Simulation summary

Within harmonic transition-state theory on optB88-vdW//rev-vdW-DF2, CH₃CH₂OH(a) → CH₃CH₂O(a) + H(a) on the Ru(0001) surface with a preadsorbed chlorine density of 5.9 atoms/nm² (surface cell area 1.02 nm²) (remark: the same calculation in rev-vdW-DF2 missed its lab check on clean surfaces' barriers) is found to have a log10 of the rate constant of the forward reaction in s⁻¹ at 200 °C of 4.1, a log10 of the rate constant of the forward reaction in s⁻¹ at 300 °C of 5.7, a log10 of the rate constant of the forward reaction in s⁻¹ at 400 °C of 6.8 and a log10(k_rev/s⁻¹) at 300 °C, per site at unit coverages of 6.0.
decomposition of adsorbed CHOH to adsorbed CH and adsorbed OH on the Ir(100) surface was studied in harmonic transition-state theory on rev-vdW-DF2 (remark: this method missed its lab check on barriers), where its log10 of the rate constant of the forward reaction in s⁻¹ at 200 °C equals 8.1, its log10 of the rate constant of the forward reaction in s⁻¹ at 300 °C equals 8.8, its log10 of the rate constant of the forward reaction in s⁻¹ at 400 °C equals 9.4 and its log10(k_rev/s⁻¹) at 300 °C, per site at unit coverages equals 1.3.